DFT results

| formula | case | theory | remark | result |
|---|---|---|---|---|
| an O vacancy in a stack of amorphous SiO2 between Ru(0001) electrodes with 1.1 more O per nm² | 6.4 Å from the electrode's outer plane at interface 2, in the amorphous SiO2, at a site bonded to 2 Si, 10.5×10¹³ per cm² | r2SCAN | one site in one model; not checked against measurements | formation energy at the electrode's Fermi level (against O2 molecules) 5.71 eV; scavenging energy to move this site's O into the electrode (negative if favourable) (between the electrode's inner atoms) 6.66 eV; energy to move this site's O to the nearer interface (negative if favourable) 2.69 eV |
| oxygen vacancy defect in a monoclinic-phase ZrO2(010) capacitor with top and bottom TiN(001) electrodes and 5.5 more oxygen atoms per nm² | within the monoclinic ZrO2 layer, d = 4.6 Å from the electrode's outermost plane, interface 2, 4 Zr neighbours, 9.2×10¹³ cm^-2 | LAK | one site in one model; only metastable here; not checked against measurements | formation energy at the electrode's Fermi level (against O2 molecules) 5.87 eV; scavenging energy to move this site's O into the electrode (negative if favourable) (on an inner site of the electrode's N, which is pushed towards the interface or into it) 5.18 eV; scavenging energy to move this site's O into the electrode (negative if favourable) (in a vacancy of N that the electrode already has) 1.14 eV; energy to move this site's O to the nearer interface (negative if favourable) 3.91 eV |